First-principles data

DD-r2SCAN predicts that Sb_Si–Au_Si in c-Si (net spin 2 μB at charge 0 and 1 μB at charge -1) (remark: the spin is unsure; such values missed their lab check) has an emission width at 0 K (electron capture at charge 0) of 0.10 eV and an emission width at 0 K (hole capture at charge -1) of 0.11 eV.
r2SCAN-D4/SMD//B3LYP-D4 predicts that the aqueous oxidation of the Si-H bond of Si(SiH3)3-H (a cluster model of silicon) by H2O2 (3 further explicit waters, etchant at 1 mol/L, multistep oxidation) (remark: this method missed its lab check; the change with temperature is unreliable) has a log10 of the Eyring rate per bond in s⁻¹ (80 °C, 1 mol/L of etchant) of -5.2.
HSE06 on r2SCAN+rVV10 geometries gives monoclinic ZrO2 (P21/c) with 3.12% of its metal sites occupied by Si and 3.12% of its O sites empty, the vacancies being uncompensated (stress-free, one quasi-random Zr31SiO62 cell) (remark: not checked against measurements) a calculated band gap (counting any defect levels) of 1.49 eV.
DFT (r2SCAN) gives V_O defect in amorphous In-Ga-Zn oxide, In/Ga/Zn = 2/3/1 (mean over O sites bonded to 1 In + 2 Ga + 1 Zn) (remark: a learned potential made the glass; not checked against measurements) an energy relative to the average O site (charge +2) of -0.07 eV.
transition-state theory on rev-vdW-DF2//r2SCAN+rVV10 gives the reaction OH* + BuSH → SBu* + H2O (BuSH = butanethiol) on (0001)-oriented wurtzite ZnO with a hydroxyl-terminated surface carrying 5.6 bridged OH groups/nm² (1.08 nm² cell, gas at 10 Pa) (remark: not checked against measurements; an upper limit; the polar slab has an unscreened field; with estimated vibrations) a Arrhenius activation energy of desorption of the gaseous product (250 °C) of 1.01 eV and a log10 of the rate constant of desorption of the gaseous product in s⁻¹ (250 °C) of 6.1.
a collision-limit estimate on PBE0-D3(BJ) gives the gas-phase reaction Sn(iPr-fmd)2 → Sn(iPr-fmd) + iPr-fmd (iPr-fmd: N,N'-diisopropylformamidinato) (remark: not checked against measurements) a log10 of an upper bound on the high-pressure rate constant in s⁻¹ (200 °C) of -11.0, a log10 of an upper bound on the high-pressure rate constant in s⁻¹ (300 °C) of -5.4 and a log10 of an upper bound on the high-pressure rate constant in s⁻¹ (400 °C) of -1.4.
r2SCAN+rVV10//rev-vdW-DF2 predicts that H atom transfer from adsorbed COH to the Al-terminated θ-CuAl2(001) surface, leaving CO* (remark: not checked against measurements) has a reaction energy (each species adsorbed separately) of -0.06 eV.
r2SCAN-D4/SMD//B3LYP-D4 with 12 explicit outer waters predicts that the aqueous half-reaction [CeCl(H2O)7]³⁺ + e⁻ ⇌ [CeCl(H2O)7]²⁺ (remark: the method's mean absolute error on like measurements is 0.30 V; Ce's f orbital was held fixed, which can move it by several kJ/mol) has a standard reduction potential vs SHE of 0.97 V.
r2SCAN with HSE06 band edges predicts that the point defect W_i in zinc-blende AlP (F-43m, #216) (remark: a lower state may be missing) has a lowest stable charge of 0.00 e.
DFT (PBEsol) gives Zr2PdSb3 (P-4m2) (r2SCAN structure) a mean Fermi velocity of 5.47 ×10⁵ m/s.
r2SCAN+rVV10 predicts that a surface Hf atom (bonded to 7 O; 1.6 Å below the adsorbate-free surface's top heavy atom) beside intact adsorbed CO on hydroxylated m-HfO2(-111) slab with 2.3 singly coordinated and 2.3 bridge-bonded OH groups per nm² of surface (coverage 0.76 per nm²) has a shortest bond length Hf-O of 2.10 Å and a longest bond length Hf-O of 2.29 Å.
DD-PBE0 on HSE06 geometries gives the point defect Mg_Si in 4H-SiC (P63mc, #186) (4H polytype, charge 0, spin 1, on the quasi-cubic site of Si, about Cs symmetry, nucleus: Si with 4 C at 1.86 to 1.90 Å, 1.86 Å from the atom with the most spin) (remark: the isotropic part lacks core polarization) an isotropic ²⁹Si hyperfine coupling a of 12.7 MHz and an axial ²⁹Si hyperfine coupling b (A∥ = a + 2b) of 0.09 MHz.
transition-state theory on r2SCAN+rVV10 gives the reaction C5HF6O2* + H2 → Hhfac + H* at a full inhibitor layer of hexafluoroacetylacetone (enol) (bound by Hhfac + NH2* → C5HO2F6* + NH3; 1.7 per nm²) on a-Si3N4 with an areal density of 4.3 per nm² for NH2 and 4.3 per nm² for NH (1.16 nm² cell, gas at 10 Pa) (remark: this method missed its lab check on layers' densities and losses; its edge-sharing tetrahedra may be unusually reactive; one patch of a glass that a learned potential made; the slab has a lower form) a Arrhenius activation energy of the reaction from the adsorbed state (250 °C) of 1.97 eV, a log10 of the prefactor of the reaction from the adsorbed state in s⁻¹ (250 °C) of 8.9, a log10 of the rate constant of the reaction from the adsorbed state in s⁻¹ (250 °C) of -10.1, a log10 of the reverse rate constant in s⁻¹ (250 °C) of -0.3, a Arrhenius activation energy of desorption of the gaseous product (250 °C) of 0.58 eV and a log10 of the prefactor of desorption of the gaseous product in s⁻¹ (250 °C) of 17.5.
PBEsol on HSE06 geometries predicts that H_i–Li_Zn in monoclinic InGaZnO4 (indium gallium zinc oxide) (P2/m, #10) (Ga and Zn ordered in rows, charge +1, spin 1/2, about C1 symmetry) has a net spin on all the Ga atoms of -0.01 electrons, a net spin on all the H atoms of 0.00 electrons, a net spin on all the In atoms of 0.00 electrons, a net spin on all the Li atoms of 0.00 electrons, a net spin on all the O atoms of 0.94 electrons and a net spin on all the Zn atoms of 0.08 electrons.
CCSD(T)//PBE0-D3(BJ) gives the gas-phase reaction Al(CH3CH(CH2)CH3)F2 → AlHF2 + CH3C(CH2)CH3 (remark: not checked against measurements) a reaction enthalpy at 298 K of 106.9 kJ/mol.
optB86b-vdW on r2SCAN geometries predicts that interstitial Ge diffusion in tetragonal MoSi2 (molybdenum silicide) (I4/mmm, #139) (remark: not checked against measurements; a lower, disordered structure isn't counted) has a migration barrier (within the (001) plane) of 0.78 eV and a migration barrier (in all three dimensions) of 2.59 eV.